Calculated properties

| crystal | space group | method | result | experimental value |
|---|---|---|---|---|
| Tl3Sb | R-3c | DFT (r2SCAN) | density 9.85 g/cm^3; cohesive energy per atom 2.21 eV per atom; D(EF) 0.46 per eV per atom | - |
| γ-eucryptite (LiAlSiO₄) | Pc | DFT (r2SCAN) | density 2.60 g/cm^3; energy above the lowest-energy combination of other phases 28 meV per atom; cohesive energy per atom 6.04 eV per atom | LiAlSiO4 (eucryptite): density 2.67 g/cm³ (specific gravity) |
| AlC2O3 | C2/m | r²SCAN+rVV10 | density 2.51 g/cm^3; energy above the lowest-energy combination of other phases 380 meV per atom; cohesive energy per atom 6.16 eV per atom | - |
| orthorhombic iridium monosilicide | - | DFT (r2SCAN) | density 12.95 g/cm^3; energy above the lowest-energy combination of other phases -28 meV per atom; cohesive energy per atom 6.63 eV per atom; D(EF) 0.35 per eV per atom | density 13.067 g/cm³ (MnP type, X-ray density) |
| tetragonal Li1 Mo1 O6 Rb5 | P-42m | DFT (r2SCAN) | density 3.04 g/cm^3; cohesive energy per atom 3.90 eV per atom | - |
| orthorhombic ZrCl₄ (zirconium chloride) | Cmmm | r²SCAN+rVV10 | density 2.92 g/cm^3; energy above the lowest-energy combination of other phases 67 meV per atom; cohesive energy per atom 4.34 eV per atom | ZrCl4 (P2/c): cohesive energy 4.28 eV per atom (heats of formation); ZrCl4 (phase not stated): density 2.8 g/cm³ (monoclinic) |
| monoclinic F6 Nb1 O2 W1 | Cm | r²SCAN+rVV10 | density 4.78 g/cm^3; energy above the lowest-energy combination of other phases 100 meV per atom; cohesive energy per atom 5.52 eV per atom; D(EF) 0.15 per eV per atom | - |
| ErMoC2 | Pnma | DFT (r2SCAN) | density 9.40 g/cm^3; energy above the lowest-energy combination of other phases 20 meV per atom; D(EF) 0.35 per eV per atom | - |